First-principles data

| formula | space group | case | theory | remark | result |
|---|---|---|---|---|---|
| trigonal Sn5Te7 | P-3m1, No. 164 | - | MS1 | - | DOS within ~0.4 eV of E_F 0.497 states/eV per atom |
| tetragonal ordered Mg0.2Cd0.8O(110) | I4/mmm, No. 139 | 4.6 Å film | HISS | - | calculated minimum vertical band gap 2.870 eV |
| trigonal ordered Hf0.2Ti0.8S2 | P-3m1, No. 164 | neutral Ti interstitial (Ti_{i}), 60-atom cell, from the pure elements | r2SCAN+rVV10 | - | formation enthalpy -2.50 eV |
| tetragonal Ni3GeS4 | I-42m, No. 121 | Al on the Ni site (Al_{Ni}) (site 1 of 2), 1 in 12 | DFT (r2SCAN) | - | DOS within ~0.4 eV of E_F 0.683 states/eV per atom |
| orthorhombic Ba2SrAg(100) | Pnma, No. 62 | 12.7 Å film | DFT (PBEsol) | - | electron work function 2.45 eV |
| rhombohedral KNbO3 | R3m, No. 160 | Sc on the Nb site (Sc_{Nb}), 1 in 7 | AM05 | doubtful | total spin moment per cell 1.958 μB |
| orthorhombic ordered W0.25Mo0.75Se2 | Imm2, No. 44 | - | DFT (r2SCAN) | - | calculated largest energy gap near the Fermi level 1.024 eV; calculated energy separation between the highest filled and lowest empty states 1.024 eV |
| YSc5S6 | C2/m | - | r2SCAN+SOC | - | DOS within ~0.4 eV of E_F 0.521 states/eV per atom |
| orthorhombic TaNbGe(001) | Pnma, No. 62 | 12.7 Å film | r2SCAN+SOC | - | DOS within ~0.2 eV of E_F 0.532 states/eV per atom |
| CaLa2Cu2O6 | I4/mmm | (101) surface, 7.4 Å film | DFT (r2SCAN) | - | DOS within ~0.2 eV of E_F 0.437 states/eV per atom |
| orthorhombic Ti3AlC | Cmcm, No. 63 | N on the C site (N_{C}), 1 in 6 | PET-OMat-S (machine-learned potential) | - | ΔE_sub -2.03 eV |
| Sn3Ge4 | C2/m | (001) surface, 12.8 Å film, hydrogen-capped | DFT (PBEsol) | - | EA 4.03 eV |
| cubic Ti3Se | Pm-3n, No. 223 | - | DFT (LDA) | - | DOS within ~0.4 eV of E_F 1.346 states/eV per atom |
| tetragonal ordered Fe2CoSn0.5Si0.5 | P-4m2, No. 115 | Cu on the Fe site (Cu_{Fe}) (13-fold site), 1 in 16 | DFT (r2SCAN) | - | ΔE_sub 0.06 eV |
| Sc3PtZn3Si2 | P-62m | (10-10) surface, 16.9 Å film | HSE12s | - | electron work function 3.36 eV |
| monoclinic In3Al3As4Sb2 | P2, No. 3 | Zn on the In site (Zn_{In}) (next to 2 As and 2 Sb), 1 in 6 | PET-MAD-S 1.6 (machine-learned potential) | - | ΔE_sub 0.33 eV |
| hexagonal W2N3 | - | sheet, 1 layer | optB88-vdW | - | electron work function 7.22 eV |
| trigonal TeAsCl | P3m1, No. 156 | sheet, 3 layers | HSE06+D3(BJ) | doubtful | electron work function 3.34 eV |
| orthorhombic V2RhPt3 | Pmm2, No. 25 | - | DFT (PBEsol) | - | calculated energy gap 0.00 eV |
| orthorhombic MnSbSe2Br(010) | Pnma, No. 62 | 7.9 Å film | r2SCAN+rVV10 | not the ground state | ionization energy 5.58 eV |
| VMo3Ga2C2 | P3m1 | neutral C-on-Ga antisite (next to 6 Ga and 6 Mo), 32-atom cell | DFT (r2SCAN) | - | mean outward displacement of first-shell atoms from the defect site -0.026 angstrom; largest displacement magnitude among host-lattice atoms 0.101 angstrom |
| monoclinic ordered Sr0.5Ca0.5Mg2O3 | C2/m, No. 12 | - | DD-r2SCANH | - | calculated energy gap 6.43 eV |
| Sc3RuAg2 | - | (110) film, about 9 Å thick (on the ordered crystal's own axes), with Cu for the outermost Ag | hybrid DFT (HSE06) | - | DOS within ~0.2 eV of E_F 0.590 states/eV per atom |
| hexagonal BaTlSb | P63mc, No. 186 | - | hybrid DFT (HSE06) | - | calculated energy gap 1.11 eV |